{"compound": "Ca2YTaO6", "space_group": "P21/c, monoclinic", "method": "DFT (r2SCAN)", "cohesive energy with spin-orbit coupling [eV/atom]": 6.75}
{"compound": "diamond-cubic Ge", "space_group": "Fd-3m", "system": "C on Ge's site next to a vacancy of Ge", "method": "DFT (r2SCAN)", "transition level above valence band (0/-1) [eV]": 0.09, "transition level above valence band (-1/-2) [eV]": 0.25, "transition level above valence band (-2/-3) [eV]": 0.47}